Computed values

## C14 Laves phase GdOs2
r2SCAN results
interband part of Im ε(ω) at a photon energy of 0.5 eV: 68
interband part of Im ε(ω) at a photon energy of 0.75 eV: 58
interband part of Im ε(ω) at a photon energy of 1 eV: 42
interband part of Im ε(ω) at a photon energy of 1.25 eV: 41
interband part of Im ε(ω) at a photon energy of 1.5 eV: 39
interband part of Im ε(ω) at a photon energy of 2 eV: 33

## Pd8AgGa2 (space group C2/m)
r2SCAN results
interband part of Im ε(ω) at a photon energy of 0.5 eV: 61
interband part of Im ε(ω) at a photon energy of 0.75 eV: 47
interband part of Im ε(ω) at a photon energy of 1 eV: 44
interband part of Im ε(ω) at a photon energy of 1.25 eV: 33
interband part of Im ε(ω) at a photon energy of 1.5 eV: 26
interband part of Im ε(ω) at a photon energy of 2 eV: 17

## Ca2PtGaO6 (space group P2_1/c, No. 14)
r2SCAN results
interband part of Im ε(ω) at a photon energy of 3 eV: 2.3
interband part of Im ε(ω) at a photon energy of 5 eV: 4.9

## Sc2NbZn6 (space group P6/mmm)
r2SCAN results
interband part of Im ε(ω) at a photon energy of 3 eV: 10
interband part of Im ε(ω) at a photon energy of 5 eV: 9.9